First-principles data

With r2SCAN meta-GGA, we obtain for the V₄Si₂C (110) surface (#55) a surface energy of 2.74 J/m².
Calculations on the (100) surface of RuPSe (P21/c) with r2SCAN meta-GGA yield a surface energy of 0.72 J/m².
With r2SCAN+rVV10, we obtain for the PbGa₂O₄ (111) surface (#40) a surface energy of 1.21 J/m².
Calculations on the monoclinic double perovskite Sr₂YNbO₆ (101̄) surface with r2SCAN+rVV10 yield a surface energy of 1.36 J/m².
Calculations on the (010) surface of Cu2InAlSe3S (P1) with r2SCAN meta-GGA yield a surface energy of 0.45 J/m².
With r2SCAN+rVV10, we obtain for the HoPO₄ (310) surface (#141) a surface energy of 1.19 J/m².
Calculations on the (110) surface of Na2HgGeTe4 (I-42m) with r2SCAN meta-GGA yield a surface energy of 0.17 J/m².
Calculations on the HgCdTe₂ (112̄0) surface (#160) with r2SCAN meta-GGA yield a surface energy of 0.21 J/m².
Calculations on the Cd₄Te₃Se (100) surface (#25) with r2SCAN meta-GGA yield a surface energy of 0.28 J/m².
Calculations on the (110) surface of Mg6Cu16Si7 (Fm-3m) with r2SCAN meta-GGA yield a surface energy of 1.23 J/m².
With r2SCAN meta-GGA, we obtain for the MAX-phase Ti₂GeC (101̄0) surface a surface energy of 1.83 J/m².
With r2SCAN meta-GGA, we obtain for the Ca₅Si₂N₆ (112̄) surface (#12) a surface energy of 1.02 J/m².
With r2SCAN meta-GGA, we obtain for the Rb₂LiTbCl₆ (111) surface (#225) (remark: may be polar) a surface energy of 0.46 J/m².
With r2SCAN meta-GGA, we obtain for the Al₃O₃N (112̄3) surface (#166) (remark: may be polar) a surface energy of 2.49 J/m².
With r2SCAN+rVV10, we obtain for the NaTl (310) surface (#63) (remark: perhaps lowered by a distortion) a surface energy of 0.44 J/m².
With r2SCAN meta-GGA, we obtain for the (101) surface of Ce3Ta2N6 (I4/mmm) a surface energy of 1.39 J/m².
Calculations on the Zr₂Fe₃Al (0001) surface (#194) with r2SCAN meta-GGA yield a surface energy of 2.24 J/m².
Calculations on the (10-12) surface of Mg2MnFe3 (P63/mmc) with r2SCAN meta-GGA yield a surface energy of 1.64 J/m².
Calculations on the GaTi₈N₄ (100) surface (#87) with r2SCAN meta-GGA yield a surface energy of 2.14 J/m².
With r2SCAN meta-GGA, we obtain for the Cu₃Ru₄O₁₂ (211) surface (#204) a surface energy of 1.51 J/m².
With r2SCAN+rVV10, we obtain for the AgHg₂InSe₄ (313̄) surface (#8) a surface energy of 0.35 J/m².
With r2SCAN+rVV10, we obtain for the (001) surface of Cs2Cd2S3 (C2/m) a surface energy of 0.24 J/m².
With r2SCAN meta-GGA, we obtain for the (111) surface of Zr2CuSi4 (Cmcm) a surface energy of 1.82 J/m².
Calculations on the Th₆MnHg₂ (101̄0) surface (#189) with r2SCAN meta-GGA yield a surface energy of 0.98 J/m².
With r2SCAN meta-GGA, we obtain for the (114) surface of Pt2In (I41/amd) a surface energy of 1.31 J/m².
With r2SCAN meta-GGA, we obtain for the BiGaTeO₆ (21̄1̄2) surface (#149) a surface energy of 0.99 J/m².
With r2SCAN meta-GGA, we obtain for the MgZr₅Ru₆ (112̄0) surface (#164) a surface energy of 2.31 J/m².
With r2SCAN+rVV10, we obtain for the Zn₂BeO₃ (100) surface (#44) a surface energy of 1.25 J/m².
With r2SCAN+U, we obtain for the NiGeO₃ (101̄4) surface (#148) a surface energy of 1.34 J/m².
Calculations on the Ta₈W (110) surface (#139) with r2SCAN+rVV10 yield a surface energy of 2.92 J/m².
Calculations on the (110) surface of AgCuHgSiS4 (I-4) with r2SCAN meta-GGA yield a surface energy of 0.47 J/m².
With r2SCAN meta-GGA, we obtain for the Ho₂Pt₈B (160) surface (#38) (remark: perhaps lowered by a distortion) a surface energy of 1.59 J/m².